Within PET-OMAD-S (machine-learned potential), HfCoNiSi₃ (R3m) (+1% biaxial strain in the (0001) plane) is found to have a mean atomic volume of 14.4 Å³ per atom.